{"compound": "MgCu2", "space_group": "Fd-3m", "system": "neutral Cu vacancy, 24-atom cell, Mg-rich", "method": "DFT (r2SCAN)", "defect formation enthalpy ΔHf [eV]": 1.01}
{"compound": "MnP-type platinum silicide", "system": "point defect Si_{Pt} (q = 0), Si-rich limit, 32-atom supercell", "method": "PET-OMat-S (machine-learned potential)", "defect formation enthalpy ΔHf [eV]": 1.42}
{"compound": "Al4PAsSb2", "space_group": "P1", "system": "point defect V_{Sb} (q = 0) (site 2 of 2), supercell size: 32 atoms, reference: pure elements", "method": "DFT (PBEsol)", "defect formation enthalpy ΔHf [eV]": 2.34}
{"compound": "HfSiO4", "space_group": "Cmmm", "system": "neutral Si vacancy, 24-atom cell, from the pure elements", "method": "RPBE", "remark": "doubtful: it includes the strain energy of another functional's geometry", "defect formation enthalpy ΔHf [eV]": 11.32}
{"compound": "BiSb3Se4Te2", "system": "point defect V_{Sb} (q = 0) (site 1 of 3) in a sheet, supercell size: 20 atoms, reference: pure elements", "method": "DFT-LDA", "remark": "doubtful: it includes the strain energy of another functional's geometry", "defect formation enthalpy ΔHf [eV]": 2.69}
{"compound": "tetragonal silver indium selenide", "system": "point defect V_{Ag} (q = 0), supercell size: 32 atoms, reference: pure elements", "method": "SevenNet-l3i5 (machine-learned potential)", "defect formation enthalpy ΔHf [eV]": 0.65}
{"compound": "ordered AlP0.6Sb0.4", "space_group": "I-4m2", "system": "point defect V_{Sb} (q = 0), supercell size: 30 atoms, reference: pure elements", "method": "MACE-MPA-0 (machine-learned potential)", "defect formation enthalpy ΔHf [eV]": 2.38}
{"compound": "NbPtSSe3", "space_group": "P3m1", "system": "neutral Se-on-S antisite, 24-atom cell, from the pure elements", "method": "PET-OMat-S (machine-learned potential)", "remark": "doubtful: it includes the strain energy of another functional's geometry", "defect formation enthalpy ΔHf [eV]": 0.20}